Simulation summary

## clean W(110), reaction C4H9S* → C4H9* + S* at a full inhibitor layer of butanethiol (bound by BuSH → C4H9S* + ½ H2; 6.1 per nm²), 1.48 nm² surface unit cell
transition-state theory on optB88-vdW//r2SCAN+rVV10 results
remark: r2SCAN+rVV10 missed its lab check on layers' densities and losses; with estimated vibrations
Arrhenius parameter Ea for the forward rate constant at 250 °C: 0.45 eV
lg(k_forward/s⁻¹) at 250 °C: 8.7
log10 of the site-normalised forward rate (s⁻¹) at 250 °C, reverse step neglected: 8.7

## bare a-Al2O3, reaction Hf(OtBu)4 → Hf(OtBu)3* + OtBu* (Hf(OtBu)4 = tetrakis(tert-butoxo)hafnium), surface cell area 1.11 nm², p = 10 Pa
transition-state theory on ωB97M-V//r2SCAN+rVV10 results
remark: r2SCAN+rVV10 missed its lab check on sticking probabilities; an upper limit; no saddle was found; one patch of a glass that a learned potential made
log10 of the reactive sticking coefficient at 250 °C: 0.0